DFT results

Compound; Space group; Functional; HSE06-calculated migration energy E_m of Cu_i along the easiest route [eV]
HfMoO4; C2/m; a search for hops corrected in HSE06 (with a learned potential, which alone relaxed some or all structures); 0.259
Gd3YO6; R-3; HSE06 (on a learned potential's structures, which DFT didn't relax again where its forces were small, with any size correction from that potential's own relaxations, and in HSE06's lattice); 0.907
NiMnSc2O6; P21/c; a search for hops corrected in HSE06 (with a learned potential, which alone relaxed some or all structures); 0.9